Calculations on a Zn atom (with a share of the trapped electrons; neighbours O at 1.96, 2.04 and 2.17 Å; nearest metal Zn at 2.48 Å; 4.04 Å from the defect) at interstitial H (charge -1; as a hydroxyl; nearest metals Zn at 2.5 Å, Zn at 2.6 Å, Zn at 2.6 Å, In at 2.7 Å and In at 2.7 Å) in amorphous indium zinc oxide with an atomic In:Zn ratio of 1:2 with DFT (r2SCAN) (remark: such values missed their lab check; a learned potential made the glass; it may ionize in a larger cell; metals trap two of the electrons, and in HSE06 such forms are almost never as stable as charge +1; includes a lasting rearrangement of the glass) yield a C_Q (e²qQ/h) of ⁶⁷Zn of 24.0 MHz and an electric field gradient asymmetry parameter of 0.65.
With DFT (r2SCAN), we obtain for a Zn atom (bonded to 3 O; 3.00 Å from the defect) at interstitial H (charge +1; as a hydroxyl; nearest metals Ga at 2.4 Å, Ga at 2.4 Å, Ga at 2.4 Å, Ga at 2.5 Å and Ga at 2.9 Å) in amorphous gallium zinc oxide with an atomic Ga:Zn ratio of 5:1 (remark: such values missed their lab check; a learned potential made the glass) a C_Q (e²qQ/h) of ⁶⁷Zn of 44.9 MHz and an electric field gradient asymmetry parameter of 0.20.
With DFT (r2SCAN), we obtain for a Zn atom (bonded to 4 O; to 5 O without the defect; 2.56 Å from the defect) at an O vacancy with one H 2.2 Å away (charge -1; as H on metal; the missing O was bonded to 1 Ga and 2 Zn; the metals nearest to the vacant site are In at 1.6 Å, In at 1.8 Å, Ga at 2.5 Å, Zn at 2.6 Å and Zn at 3.2 Å) in amorphous indium gallium zinc oxide with an atomic ratio of In:Ga:Zn = 2:1:3 (remark: such values missed their lab check; a learned potential made the glass; the structure isn't a minimum in HSE06; metals trap two of the electrons, and in HSE06 such forms are almost never as stable as charge +1; includes a lasting rearrangement of the glass) a C_Q (e²qQ/h) of ⁶⁷Zn of 10.8 MHz and an electric field gradient asymmetry parameter of 0.37.
Calculations on a Zn atom (bonded to 5 O; 3.61 Å from the defect) at an O vacancy holding one H (charge +1; as H on metal; the missing O was bonded to 1 Ga and 3 Zn; nearest metals Zn at 1.8 Å, Zn at 1.9 Å, Zn at 2.8 Å, Ga at 3.0 Å and Zn at 3.2 Å) in amorphous gallium zinc oxide with an atomic Ga:Zn ratio of 1:2 with DFT (r2SCAN) (remark: such values missed their lab check; a learned potential made the glass; includes a lasting rearrangement of the glass) yield a C_Q (e²qQ/h) of ⁶⁷Zn of 14.7 MHz and an electric field gradient asymmetry parameter of 0.36.
Calculations on a Zn atom (bonded to 4 O at 1.94 to 2.05 Å) in amorphous gallium zinc oxide with an atomic Ga:Zn ratio of 1:5 (sample 4, generated by quenching, no defect introduced) with HSE06 on r2SCAN geometries (remark: such values missed their lab check; a learned potential made the glass) yield a C_Q (e²qQ/h) of ⁶⁷Zn of 24.1 MHz.
With DFT (r2SCAN), we obtain for a Zn atom (bonded to 4 O; 3.36 Å from the defect) at interstitial H (charge -1; as H on metal; nearest metals Ga at 1.8 Å, In at 1.9 Å, Ga at 3.1 Å, Ga at 3.3 Å and Ga at 3.3 Å) in amorphous indium gallium zinc oxide with an atomic ratio of In:Ga:Zn = 1:3:2 (remark: such values missed their lab check; a learned potential made the glass; usually not the lowest form at this charge; includes a lasting rearrangement of the glass) a C_Q (e²qQ/h) of ⁶⁷Zn of 32.6 MHz and an electric field gradient asymmetry parameter of 0.59.
Calculations on a Zn atom (bonded to 4 O; to 5 O without the defect; 2.53 Å from the defect) at an O vacancy (charge +2; the missing O was bonded to 4 Zn; nearest metals Zn at 2.5 Å, Zn at 2.6 Å, Zn at 2.6 Å, Zn at 2.9 Å and Zn at 3.0 Å) in amorphous indium gallium zinc oxide with an atomic ratio of In:Ga:Zn = 5:1:6 with LAK on r2SCAN geometries (remark: such values missed their lab check; a learned potential made the glass) yield a C_Q (e²qQ/h) of ⁶⁷Zn of 44.5 MHz.
Calculations on a Zn atom (bonded to 4 O at 1.96 to 2.07 Å) in amorphous indium gallium zinc oxide with an atomic ratio of In:Ga:Zn = 1:1:4 (sample 6, generated by quenching, no defect introduced) with HSE06 on r2SCAN geometries (remark: such values missed their lab check; a learned potential made the glass) yield a C_Q (e²qQ/h) of ⁶⁷Zn of 13.6 MHz.
With DFT (r2SCAN), we obtain for a Zn atom (bonded to 5 O; 3.96 Å from the defect) at an O vacancy (charge +2; the missing O was bonded to 4 Zn; nearest metals Zn at 1.9 Å, Zn at 2.0 Å, Zn at 2.1 Å, Zn at 2.9 Å and Zn at 3.3 Å) in amorphous indium zinc oxide with an atomic In:Zn ratio of 1:5 (remark: such values missed their lab check; a learned potential made the glass) a C_Q (e²qQ/h) of ⁶⁷Zn of 13.9 MHz and an electric field gradient asymmetry parameter of 0.22.
Calculations on a Zn atom (bonded to 4 O; 3.24 Å from the defect) at an O vacancy with one H 2.4 Å away (charge -1; as H on metal; the missing O was bonded to 1 In and 3 Zn; the metals nearest to the vacant site are In at 1.7 Å, Zn at 1.8 Å, Zn at 2.0 Å, Zn at 2.3 Å and In at 3.3 Å) in amorphous indium zinc oxide with an atomic In:Zn ratio of 1:3 with LAK on r2SCAN geometries (remark: such values missed their lab check; a learned potential made the glass; it may ionize in a larger cell; metals trap two of the electrons, and in HSE06 such forms are almost never as stable as charge +1; the sign means little, as η is near 1) yield a C_Q (e²qQ/h) of ⁶⁷Zn of 12.4 MHz.
Calculations on a Zn atom (bonded to 4 O at 1.85 to 2.02 Å) in amorphous indium gallium zinc oxide with an atomic ratio of In:Ga:Zn = 2:3:1 (sample 7, generated by quenching, no defect introduced) with HSE06 on r2SCAN geometries (remark: such values missed their lab check; a learned potential made the glass) yield a C_Q (e²qQ/h) of ⁶⁷Zn of -19.2 MHz.
With HSE06 on r2SCAN geometries, we obtain for a Zn atom (bonded to 4 O at 1.92 to 2.04 Å) in amorphous In-Ga-Zn oxide (In:Ga:Zn = 3:2:1) (defect-free, quenched sample 5) (remark: such values missed their lab check; a learned potential made the glass; the sign means little, as η is near 1) a C_Q (e²qQ/h) of ⁶⁷Zn of -19.2 MHz.
With DFT (r2SCAN), we obtain for a Zn atom (neighbours O at 1.93, 1.99 and 2.02 Å; H at 1.68 Å; nearest metal In at 3.09 Å; 1.68 Å from the defect) at an O vacancy holding one H (charge -1; as H on metal; the missing O was bonded to 2 In and 2 Zn; nearest metals Zn at 1.9 Å, In at 2.1 Å, Zn at 2.7 Å, In at 3.0 Å and Ga at 3.2 Å) in amorphous indium gallium zinc oxide with an atomic ratio of In:Ga:Zn = 1:1:2 (remark: such values missed their lab check; a learned potential made the glass; metals trap two of the electrons, and in HSE06 such forms are almost never as stable as charge +1) a C_Q (e²qQ/h) of ⁶⁷Zn of -20.2 MHz and an electric field gradient asymmetry parameter of 0.32.
With DFT (r2SCAN), we obtain for a Zn atom (bonded to 4 O; 3.61 Å from the defect) at an O vacancy with one H 2.4 Å away (charge -1; as H on metal; the missing O was bonded to 2 In, 1 Ga and 1 Zn; the metals nearest to the vacant site are In at 1.7 Å, Ga at 1.9 Å, Zn at 2.3 Å, In at 2.6 Å and Zn at 3.4 Å) in amorphous In-Ga-Zn oxide (In:Ga:Zn = 1:3:6) (remark: such values missed their lab check; a learned potential made the glass; it may ionize in a larger cell; metals trap two of the electrons, and in HSE06 such forms are almost never as stable as charge +1) a C_Q (e²qQ/h) of ⁶⁷Zn of -26.3 MHz and an electric field gradient asymmetry parameter of 0.42.
With LAK on r2SCAN geometries, we obtain for a Zn atom (bonded to 4 O; 3.43 Å from the defect) at an O vacancy holding one H (charge +1; as H on metal; the missing O was bonded to 3 In; nearest metals In at 2.1 Å, In at 2.3 Å, In at 2.5 Å, In at 3.1 Å and In at 3.2 Å) in amorphous In-Ga-Zn oxide (In:Ga:Zn = 4:1:1) (remark: such values missed their lab check; a learned potential made the glass) a C_Q (e²qQ/h) of ⁶⁷Zn of -26.5 MHz.
With HSE06 on r2SCAN geometries, we obtain for a Zn atom (bonded to 4 O; 2.92 Å from the defect) at an O vacancy with one H 2.1 Å away (charge -1; as H on metal; the missing O was bonded to 1 Ga and 2 Zn; the metals nearest to the vacant site are Zn at 1.4 Å, Ga at 1.6 Å, Zn at 2.8 Å, Zn at 3.4 Å and Zn at 3.6 Å) in glassy InGaZnO4 (remark: such values missed their lab check; a learned potential made the glass; metals trap two of the electrons, and in HSE06 such forms are almost never as stable as charge +1; the sign means little, as η is near 1) a C_Q (e²qQ/h) of ⁶⁷Zn of 24.7 MHz.